Simulation summary

Tl3Sb3O11(02-21) slab (R-3) | r2SCAN meta-GGA (remark: perhaps lowered by a distortion) | surface energy: 1.05 J/m2
MnTi2O6 (manganese titanium oxide) (Pbcn) | r2SCAN+U | formation energy: -2.79 eV/atom